Simulation summary

## Li2SnS3 (space group C2/c)
r²SCAN+rVV10 results
calculated density: 3.53 g cm⁻³
energy relative to the most stable decomposition products: -23 meV/atom
cohesive energy: 3.72 eV per atom
experiment: density = 3.507 g/cm³ (monoclinic, X-ray density)

## ThNi2In2 (space group C2/m)
DFT-r2SCAN results
calculated density: 9.73 g cm⁻³
energy relative to the most stable decomposition products: -24 meV/atom
cohesive energy: 4.44 eV per atom
D(EF): 0.50 per eV per atom

## Sr5(BO3)3Br (space group C2221)
DFT-r2SCAN results
calculated density: 4.28 g cm⁻³
energy relative to the most stable decomposition products: 10 meV/atom
cohesive energy: 6.06 eV per atom

## Hf3TiC4 (space group Pm-3m)
DFT-r2SCAN results
calculated density: 10.95 g cm⁻³
energy relative to the most stable decomposition products: 47 meV/atom
cohesive energy: 7.79 eV per atom
D(EF): 0.12 per eV per atom

## ZrSi2O6 (space group C2/c)
DFT-r2SCAN results
calculated density: 3.50 g cm⁻³
energy relative to the most stable decomposition products: 58 meV/atom
cohesive energy: 6.77 eV per atom

## zincblende boron phosphide (space group F-43m)
DFT-r2SCAN results
calculated density: 2.97 g cm⁻³
energy relative to the most stable decomposition products: -294 meV/atom
cohesive energy: 5.27 eV per atom
experiment: density = 2.9 g/cm³ (cubic, 298 K), cohesive energy = 984 kJ/mol (heats of formation)

## MgBeSe2 (space group I-42d)
DFT-r2SCAN results
calculated density: 3.72 g cm⁻³
energy relative to the most stable decomposition products: 44 meV/atom
cohesive energy: 3.80 eV per atom

## beta-ZrSi (space group Cmcm)
DFT-r2SCAN results
calculated density: 5.62 g cm⁻³
energy relative to the most stable decomposition products: -103 meV/atom
cohesive energy: 6.15 eV per atom
D(EF): 0.24 per eV per atom
experiment: ZrSi (B27 orthorhombic, Pnma): density = 5.56 g/cm³

## V8O15 (space group P-1)
r²SCAN+U results
calculated density: 4.65 g cm⁻³
energy relative to the most stable decomposition products: 3 meV/atom
D(EF): 0.06 per eV per atom

## YMoB4 (space group P6/mmm), no spin
DFT-r2SCAN results
calculated density: 6.27 g cm⁻³
cohesive energy: 6.30 eV per atom
D(EF): 0.264 per eV per atom

## Th5AsS4 (space group Immm)
DFT-r2SCAN results
calculated density: 9.36 g cm⁻³
energy relative to the most stable decomposition products: 9 meV/atom
cohesive energy: 6.38 eV per atom
D(EF): 0.62 per eV per atom

## V8MoCr2 (space group C2/m)
DFT-r2SCAN results
calculated density: 6.94 g cm⁻³
energy relative to the most stable decomposition products: 37 meV/atom
cohesive energy: 4.55 eV per atom
D(EF): 1.25 per eV per atom

## NiAs-type titanium monosulfide
DFT (LDA) results
calculated density: 4.77 g cm⁻³
energy relative to the most stable decomposition products: 45 meV/atom
D(EF): 0.63 per eV per atom
experiment: density = 4.46 g/cm³ (hexagonal, theoretical density)

## Zr3TiCu2 (space group P4mm)
DFT-r2SCAN results
calculated density: 6.81 g cm⁻³
energy relative to the most stable decomposition products: 15 meV/atom
cohesive energy: 5.03 eV per atom
D(EF): 0.54 per eV per atom

## OsAsTe (space group P21/c)
DFT-r2SCAN results
calculated density: 10.83 g cm⁻³
energy relative to the most stable decomposition products: 143 meV/atom
cohesive energy: 4.55 eV per atom
experiment: density = 10.99 g/cm³ (arsenopyrite type, 298 K, X-ray density)

## CaGaGe (space group P63/mmc)
DFT-r2SCAN results
calculated density: 4.56 g cm⁻³
energy relative to the most stable decomposition products: -22 meV/atom
cohesive energy: 3.55 eV per atom
D(EF): 0.24 per eV per atom

## MnCoSi2 (space group P21)
DFT-PBEsol results
calculated density: 6.51 g cm⁻³
energy relative to the most stable decomposition products: 31 meV/atom
D(EF): 0.59 per eV per atom

## Sr2ZnTeO6 (space group C2/m)
DFT-r2SCAN results
calculated density: 6.13 g cm⁻³
energy relative to the most stable decomposition products: 6 meV/atom
cohesive energy: 4.67 eV per atom

## CaNi4In6 (space group P-6m2)
DFT-r2SCAN results
calculated density: 7.80 g cm⁻³
energy relative to the most stable decomposition products: 98 meV/atom
cohesive energy: 3.41 eV per atom
D(EF): 0.38 per eV per atom

## HgCo2S4 (space group Fd-3m)
r²SCAN+rVV10 results
calculated density: 6.28 g cm⁻³
energy relative to the most stable decomposition products: 20 meV/atom
cohesive energy: 3.71 eV per atom

## PtThTe2 (space group P3m1)
rev-vdW-DF2 results
calculated density: 9.01 g cm⁻³
energy relative to the most stable decomposition products: 114 meV/atom

## Cu4TiS4 (space group I-42m)
r²SCAN+rVV10 results
calculated density: 4.68 g cm⁻³
energy relative to the most stable decomposition products: -39 meV/atom
cohesive energy: 4.47 eV per atom

## Sc4TiCo5 (space group P4/mmm)
DFT-r2SCAN results
calculated density: 5.78 g cm⁻³
energy relative to the most stable decomposition products: 6 meV/atom
cohesive energy: 4.76 eV per atom
D(EF): 0.35 per eV per atom

## α-PbO2-type GeO2 (space group Pbcn)
DFT-r2SCAN results
calculated density: 6.35 g cm⁻³
energy relative to the most stable decomposition products: 36 meV/atom
cohesive energy: 4.97 eV per atom
experiment: GeO2 (phase not stated): cohesive energy = 340.9 kcal/mol (atomization energy per formula unit); GeO2 (α, tetragonal, P42/mnm): density = 6.239 g/cm³ (293 K)

## NaSi (space group C2/c)
DFT-r2SCAN results
calculated density: 1.81 g cm⁻³
energy relative to the most stable decomposition products: -63 meV/atom
cohesive energy: 2.95 eV per atom

## Sr3Fe2O5 (space group Immm)
r²SCAN+U results
calculated density: 5.18 g cm⁻³
energy relative to the most stable decomposition products: 15 meV/atom

## Tm2Ni3In5 (space group Cmc21)
DFT-r2SCAN results
calculated density: 9.35 g cm⁻³
energy relative to the most stable decomposition products: 32 meV/atom
D(EF): 0.52 per eV per atom

## RbAlBr6 (space group P1)
r²SCAN+rVV10 results
calculated density: 3.56 g cm⁻³
energy relative to the most stable decomposition products: 26 meV/atom
cohesive energy: 2.85 eV per atom

## Mg3ZnS4 (space group P-43m)
r²SCAN+rVV10 results
calculated density: 2.55 g cm⁻³
energy relative to the most stable decomposition products: 56 meV/atom
cohesive energy: 3.89 eV per atom

## lepidocrocite (ferric oxyhydroxide) (space group Cmcm)
r²SCAN+U+rVV10 results
calculated density: 4.23 g cm⁻³
energy relative to the most stable decomposition products: 61 meV/atom
experiment: density = 3.97 g/cm³ (lepidocrocite, calculated from lattice constants, X-ray cell)

## L10 MnGa (space group P4/mmm)
DFT-r2SCAN results
calculated density: 7.33 g cm⁻³
energy relative to the most stable decomposition products: -50 meV/atom
cohesive energy: 3.27 eV per atom
D(EF): 0.33 per eV per atom

## Na2SrSiS4 (space group I-42m)
DFT-r2SCAN results
calculated density: 2.57 g cm⁻³
energy relative to the most stable decomposition products: 51 meV/atom
cohesive energy: 4.04 eV per atom
experiment: Na2SrSiS4 (trigonal, R3c): density = 2.638 g/cm³ (calculated from X-ray cell)